r2SCAN gives MoPd2 in P2/m a bulk modulus of 220 GPa.
r2SCAN gives Zr21Si6C6N22 in P-3m1 a bulk modulus of 250 GPa.
r2SCAN predicts that TiMo2In2C2 in P6_3/mmc has a bulk modulus of 168 GPa.
r2SCAN+rVV10 gives AlIrI2Br4 in P-1 a bulk modulus of 11 GPa.
r2SCAN gives Ni2PtSi6 in C2/c a bulk modulus of 162 GPa.
r2SCAN gives CoIr3Be4 in Im-3m a bulk modulus of 235 GPa.
r2SCAN gives LiAg3PbTiO6 in C2 a bulk modulus of 96 GPa.
r2SCAN predicts that GdSi23O47F in P1 has a bulk modulus of 40 GPa.